Calculated properties

Formula	Space group	Case	Theory	Remark	Magnetic moment [Bohr magnetons per atom]	expt.
GaCo₆InN₂ (gallium cobalt indium nitride)	P4/mmm, no. 123	-	PBE	-	0.5	-
Pb₂MnN₂ (lead manganese nitride)	I4/mmm, no. 139	-	rev-vdW-DF2	-	0.6	-
Co-Cu-Sn compound CoCu₂Sn	P4mm, no. 99	-	WC	-	0.2	-
Fe-Pt-Ni compound Fe₂PtNi	Pmmm, no. 47	at the lattice parameters of Fe₂PtPd	LDA	-	1.6	-
HfVO₄ (hafnium vanadium oxide)	Pmn2₁, no. 31	-	r2SCAN+rVV10	-	0.2	-
VRhAs (vanadium rhodium arsenide)	Pnma, no. 62	-	PBE	-	0.0	-
FeNi₂Ge (iron nickel germanide)	P4/mmm, no. 123	(001)-plane biaxial strain: -2%	PBE	not the ground state	0.6	-
L12 Ni₃Fe	Pm3̄m, no. 221	under uniaxial strain of +0.5% in the [001] direction	LDA	-	1.1	unstrained Fe0.25Ni0.75 (Pm-3m): saturation moment per atom 1.22 μB (single crystal, 300 K, atomically ordered, volume magnetization)
MgCd₃MnO₆ (magnesium cadmium manganese oxide)	R3̄c, no. 167	-	r2SCAN	-	0.0	-
Ni₃Ga₉Si (nickel gallium silicide)	P6₃/mmc, no. 194	-	PBE	-	0.0	-
HfVSe₄ (hafnium vanadium selenide)	Cmmm, no. 65	under uniaxial strain of +1% in the [100] direction	HSE06	-	0.2	-
SrBaRu₂O₆ (strontium barium ruthenium oxide)	P4/mmm, no. 123	-	LDA	doubtful	0.2	-